First-principles data

At the DFT-r2SCAN level, the Si vacancy on Si/Ti-terminated C49 TiSi2(001) (ideal cut) (remark: not checked against measurements; this ideal face wouldn't be stable in equilibrium) shows an E_f,eff (300 °C, stoichiometric bulk reference) of 0.90 eV.